Computed values

ordered GaP<sub>0.5</sub>As<sub>0.5</sub> [Pmn2<sub>1</sub>], -1% biaxial strain parallel to (001) by r²SCAN → hole effective mass (harmonic mean over directions) 0.191 mₑ, strain energy E<sub>s</sub> 1.906 meV/atom, direction-averaged in-plane stress σ<sub>ip</sub> (positive for tension) -1.433 GPa
inverse perovskite InLa<sub>3</sub>N, at p = 1 GPa by PBE+D3 → N(E) within ~0.2 eV of E<sub>F</sub> 0.514 states/eV per atom
Cr<sub>3</sub>Hf<sub>2</sub>N<sub>5</sub> [I4/mmm] by GGA-PBEsol (remark: not the ground state) → N(E) within ~0.2 eV of E<sub>F</sub> 0.543 states/eV per atom, near-E<sub>F</sub> spin polarization 36.67 %
Nb8CN7 [C2/m], +1% uniaxial strain along [100] by r²SCAN → longest Nb bond length in the first coordination shell 2.229 Å, mean transverse normal strain -0.249 %
Bi<sub>3</sub>Al<sub>2</sub>In [P3m1] by GGA-PBEsol → bulk modulus 40 GPa
NbGeC2 [P3m1], on the lattice of NbSiC2 by WC → calculated bandgap 0.00 eV
Sn<sub>4</sub>Ag<sub>3</sub> [I4/mmm] by WC → calculated bandgap 0.00 eV
Ni<sub>4</sub>Pd<sub>2</sub>Co<sub>3</sub>Fe<sub>3</sub> [Cm] by EAM (force field) → minimum optical phonon frequency ω<sub>min</sub> at the Γ point (imaginary modes negative) 73.95 cm⁻¹
MoSTe [R3m] by vdW-DF-cx → volume 20.8 A^3/atom
Sc<sub>2</sub>H<sub>3</sub>P<sub>3</sub>O<sub>9</sub> [P6<sub>3</sub>/m], (0001) plane strained biaxially by +3.6%, remaining dimensions unchanged by GGA-PBE → avg. NN distance r<sub>NN</sub> 1.553 Å, shortest center-to-vertex distance in the O coordination polyhedron 1.533 Å, longest O bond length in the first coordination shell 1.559 Å
hexagonal MoP by GGA-PBEsol → N(E) within ~0.2 eV of E<sub>F</sub> 0.392 states/eV per atom, average Fermi velocity 6.199 10⁵ m/s
hexagonal LiO [P63/mmc], +1.5% biaxial strain in the (0001) plane, other dimensions held by GGA-PBEsol → electron band mass 0.91 mₑ
Al<sub>2</sub>EuSi<sub>2</sub> [P-3m1] by r²SCAN → highest spin moment of any atom 6.462 μ_B
NiPtSi [F-43m] by WC → N(E) within ~0.2 eV of E<sub>F</sub> 0.632 states/eV per atom, average Fermi velocity 6.474 10⁵ m/s
CdZn3S4 [Pm], -2.4% biaxial strain in the (100) plane by GGA-PBEsol → longest Zn bond length in the first coordination shell 2.332 Å, ε<sub>zz</sub> (z normal to the (100) plane) 1.724 %
WMoS2Te2, sheet, +3% biaxial strain in its plane by vdW-DF-cx → hole effective mass (harmonic mean over directions) 2.719 mₑ